First-principles data

formula; symmetry; case; functional; remark; electron affinity [eV]
Gd2Ge2O7; C2/m, #12; (110) slab, 5.5 Å thick; HSEsol; -; 2.6
Hf2S3Se; Pm, #6; two-dimensional structure, 1-layer; LDA; -; 5.4
frankdicksonite (BaF2); -; (110) slab, 8.7 Å thick; r2SCAN+rVV10; -; 0.4
Ga5As2Sb3; I-4m2, #119; (100) slab, 6.3 Å thick; r2SCAN+rVV10; -; 4.7
SnGeS2Se2; P2_1/m, #11; two-dimensional structure, 1-layer; HSE; doubtful; 5.6
PtCs2F6; P-3m1, #164; (10-10) slab, 10.7 Å thick; HSEsol; -; 2.0
MgZn3Te4; -; (11-20) film, about 11 Å thick, with Se for the outermost Te; HISS; -; 2.9
Pb3MgS4; R-3m, #166; (11-20) slab, 8.1 Å thick; GGA-PBEsol; -; 3.3
Cd3Hg2Se5; R3m; (11-20) surface, 6.5 Å film; AM05; -; 3.9
GeS2; Fdd2, #43; (100) slab, 9.2 Å thick; WC; -; 3.8
Zn3Hg2Te5; Cm, #8; (010) slab, 4.4 Å thick; LDA; -; 3.5
InKSbH; R3m, #160; (11-20) slab, 11.3 Å thick; GGA-PBEsol; -; 2.7
KCl2; C2/m, #12; (010) slab, 10.8 Å thick; TASK; -; 3.3
As2O3; C2, #5; two-dimensional structure, 1-layer; r2SCAN+D3(BJ); -; 1.8
MoSc2O6; P4_2/mnm, #136; (001) slab, 18.5 Å thick; HSE; -; 2.1
MgBeZn2Te4; P3m1; (11-20) surface, 4.2 Å film; HISS; -; 2.6
Pb2SeTe; I4_1/amd, #141; (101) slab, 11.2 Å thick; LDA; -; 4.0
InAlSe2; C2/c; (001) surface, 17.2 Å film; GGA-PBEsol; -; 4.2
Ca2BiF; P21/c; (001) surface, 6.9 Å film; vdW-DF3-opt1; -; 2.8
TaLiO2; P6_3/mmc, #194; (11-20) slab, 5.8 Å thick; r²SCAN; -; 3.0
MgSO4; I4_1/amd, #141; (110) slab, 9.3 Å thick; HSE; -; 2.1
KNOF2; Pnma, #62; (100) slab, 10.3 Å thick; HSE; -; 3.0
CaBiO2I; Cmcm; (110) surface, 10.5 Å film; LDA; -; 2.6
α-CuAlBr4; P-42c; (101) surface, 10.0 Å film; GAM; -; 3.1